First-principles data

Calculations on ZrTaSe2Te2 [P-3m1, #164] (under an applied pressure of 1 GPa) with HSE06+D3(BJ) yield a calculated band-gap energy of 0.00 eV. Experiment gives unstrained TaSe2 (phase not stated) a band gap of 0 eV (a metal, no gap). Calculations on TaSe2 [Fmm2] (-1% biaxial strain in the (010) plane) with optB86b-vdW yield a calculated band-gap energy of 0.00 eV. With HSEsol, we obtain for ZrFePd2 [I4/mmm, #139] a calculated band-gap energy of 0.00 eV. With r2SCAN, we obtain for BiAuF6 [Fm-3m] (remark: doubtful) a calculated band-gap energy of 0.00 eV. Calculations on NaLi2AcP2 [P-3m1, #164] ([0001] axis strained uniaxially by +0.8%) with HSE12 yield a calculated band-gap energy of 1.69 eV. With HSE06, we obtain for RuZn7 [Fm-3m] a calculated band-gap energy of 0.00 eV. With HSEsol, we obtain for Sc2SbTe [Pmmn, #59] a calculated band-gap energy of 0.00 eV. With PBEsol, we obtain for Ca3Ga2O6 [I4/mmm] a calculated band-gap energy of 1.59 eV. With r2SCAN, we obtain for Sr2SnPbO6 [C2/m, #12] a calculated band-gap energy of 1.38 eV. With GAM, we obtain for WMo2S2Se2Te2 [P3m1, #156] (P3m1 ordered phase, 0% dissimilar pairs) a calculated band-gap energy of 0.00 eV. Calculations on NiAgCu5 [R3m, #160] with MS1 yield a calculated band-gap energy of 0.00 eV. Calculations on WCu7 [Fm-3m, #225] with HSE06 yield a calculated band-gap energy of 0.00 eV. With HSE06, we obtain for YB [Cmcm, #63] a calculated band-gap energy of 0.00 eV. Calculations on NaYSSe [R3m, #160] (shear strain of +1.5% between the [0001] and [1-100] directions) with LDA yield a calculated band-gap energy of 1.82 eV. With r2SCAN, we obtain for RbCu4Bi3 [P4/mmm, #123] a calculated band-gap energy of 0.00 eV. With PBEsol, we obtain for PdFe2Te4 [C2/m, #12] (↑↑↓↓) a calculated band-gap energy of 0.00 eV.